Computed values

formula, space group, system, functional, remark, "lowest principal value of the migration dipole tensor, P_saddle − ⟨P_ground⟩ with the ground state averaged over its orientations (positive when it dilates the lattice) [eV]", "ΔP_2 (ΔP_1 ≤ ΔP_2 ≤ ΔP_3), principal values of the saddle-point elastic dipole minus the orientation-averaged ground-state dipole, positive = expansive [eV]", largest principal value of the saddle-point elastic dipole tensor relative to the orientationally averaged ground-state dipole tensor (positive for lattice expansion) [eV]
monoclinic HfO2, P21/c, "V migration by the interstitial mechanism, path: the lowest for long-range travel along one line, charge +2", GGA-PBEsol, a rival form or path lies close; the supercell may bias an open shell's anisotropy; not checked against measurements, 2.5, 7.7, 26.6
4H-CSi, P6_3mc, "migration of the silver interstitial, path: the lowest for long-range travel within one plane, charge +1", HSE06 hybrid DFT, a rival form or path lies close; not checked against measurements, -4.3, -0.9, 12.2